- orthorhombic Hg(NH2)Cl (Pmma, orthorhombic): r2SCAN+rVV10 u_rms(H) along a at 298 K 0.209 Å, H rms displacement from equilibrium along b, ⟨u_b²⟩^(1/2), at 298 K 0.201 Å, rms displacement of H along c at 298 K 0.196 Å, u_rms(Cl) along a at 298 K 0.178 Å, Cl rms displacement from equilibrium along b, ⟨u_b²⟩^(1/2), at 298 K 0.142 Å, rms displacement of Cl along c at 298 K 0.149 Å
- orthorhombic SrLu2O4 (Pnma, orthorhombic): r²SCAN u_rms(O) along a at 298 K 0.080 Å, O rms displacement from equilibrium along b, ⟨u_b²⟩^(1/2), at 298 K 0.071 Å, rms displacement of O along c at 298 K 0.077 Å